Calculated properties

1. a-HfAlTiZrO$_x$ (Hf:Al:Ti:Zr = 57:31:6:6): r²SCAN+rVV10 (remark: a learned potential made the glass) harmonic heat capacity (500 K) 0.420 J/(g K), harmonic heat capacity (600 K) 0.436 J/(g K)
2. a-Zn-In-Sn-O (cation ratio Zn:In:Sn = 46:35:19): r²SCAN+rVV10 (remark: a learned potential made the glass) harmonic heat capacity (100 K) 0.186 J/(g K), harmonic heat capacity (150 K) 0.269 J/(g K), harmonic heat capacity (200 K) 0.331 J/(g K), harmonic heat capacity (250 K) 0.376 J/(g K), harmonic heat capacity (300 K) 0.408 J/(g K), harmonic heat capacity (400 K) 0.447 J/(g K)
3. a-Sb–Te–Se (23 at.% Sb, 39 at.% Te and 38 at.% Se): r²SCAN+rVV10 (remark: a learned potential made the glass) harmonic heat capacity (500 K) 0.229 J/(g K), harmonic heat capacity (600 K) 0.230 J/(g K)
4. amorphous Fe74B26: r2SCAN (remark: a learned potential made the glass) harmonic heat capacity (100 K) 0.226 J/(g K), harmonic heat capacity (150 K) 0.331 J/(g K), harmonic heat capacity (200 K) 0.398 J/(g K), harmonic heat capacity (250 K) 0.441 J/(g K), harmonic heat capacity (300 K) 0.471 J/(g K), harmonic heat capacity (400 K) 0.506 J/(g K)
5. amorphous Ge5Se85Te10: r²SCAN+rVV10 (remark: a learned potential made the glass) harmonic heat capacity (500 K) 0.294 J/(g K), harmonic heat capacity (600 K) 0.295 J/(g K)
6. a-HfSrO$_x$ (Hf:Sr = 72:28): r²SCAN+rVV10 (remark: a learned potential made the glass) harmonic heat capacity (500 K) 0.340 J/(g K), harmonic heat capacity (600 K) 0.350 J/(g K)
7. a-Ge–Te–Se (33 at.% Ge, 39 at.% Te and 28 at.% Se): r²SCAN+rVV10 (remark: a learned potential made the glass) harmonic heat capacity (500 K) 0.256 J/(g K), harmonic heat capacity (600 K) 0.257 J/(g K)
8. a-Si$_{0.34}$C$_{0.3}$N$_{0.36}$:H (50 at.% H, 1.943 g/cc): r²SCAN+rVV10 (remark: a learned potential made the glass) harmonic heat capacity (100 K) 0.333 J/(g K), harmonic heat capacity (150 K) 0.550 J/(g K), harmonic heat capacity (200 K) 0.742 J/(g K), harmonic heat capacity (250 K) 0.915 J/(g K), harmonic heat capacity (300 K) 1.07 J/(g K), harmonic heat capacity (400 K) 1.33 J/(g K)
9. a-Sn–Se (6 at.% Sn and 94 at.% Se): r²SCAN+rVV10 (remark: a learned potential made the glass) harmonic heat capacity (500 K) 0.302 J/(g K), harmonic heat capacity (600 K) 0.303 J/(g K)
10. a-Si-Y-O-N (cation ratio Si:Y = 94:6, N/(N+O) = 0.35): r²SCAN+rVV10 (remark: a learned potential made the glass) harmonic heat capacity (500 K) 0.911 J/(g K), harmonic heat capacity (600 K) 0.974 J/(g K)
11. a-BC (atomic ratio B:C = 50:50, 2.099 g/cc): r²SCAN+rVV10 (remark: a learned potential made the glass) harmonic heat capacity (100 K) 0.169 J/(g K), harmonic heat capacity (150 K) 0.363 J/(g K), harmonic heat capacity (200 K) 0.579 J/(g K), harmonic heat capacity (250 K) 0.788 J/(g K), harmonic heat capacity (300 K) 0.979 J/(g K), harmonic heat capacity (400 K) 1.29 J/(g K)
12. a-Ag–Ge–Te–Se (7 at.% Ag, 26 at.% Ge, 43 at.% Te and 24 at.% Se): r²SCAN+rVV10 (remark: a learned potential made the glass) harmonic heat capacity (100 K) 0.191 J/(g K), harmonic heat capacity (150 K) 0.218 J/(g K), harmonic heat capacity (200 K) 0.230 J/(g K), harmonic heat capacity (250 K) 0.236 J/(g K), harmonic heat capacity (300 K) 0.240 J/(g K), harmonic heat capacity (400 K) 0.244 J/(g K)
13. amorphous Si21Ge12Te38Se29: r²SCAN+rVV10 (remark: a learned potential made the glass) harmonic heat capacity (100 K) 0.191 J/(g K), harmonic heat capacity (150 K) 0.227 J/(g K), harmonic heat capacity (200 K) 0.248 J/(g K), harmonic heat capacity (250 K) 0.260 J/(g K), harmonic heat capacity (300 K) 0.268 J/(g K), harmonic heat capacity (400 K) 0.277 J/(g K)
14. a-ZnInSiGaO$_x$ (Zn:In:Si:Ga = 46:26:15:13): r²SCAN+rVV10 (remark: a learned potential made the glass) harmonic heat capacity (500 K) 0.548 J/(g K), harmonic heat capacity (600 K) 0.567 J/(g K)
15. a-Sn-In-O (cation ratio Sn:In = 64:36): r²SCAN+rVV10 (remark: a learned potential made the glass) harmonic heat capacity (500 K) 0.431 J/(g K), harmonic heat capacity (600 K) 0.445 J/(g K)
16. amorphous In6Se94: r²SCAN+rVV10 (remark: a learned potential made the glass) harmonic heat capacity (500 K) 0.302 J/(g K), harmonic heat capacity (600 K) 0.304 J/(g K)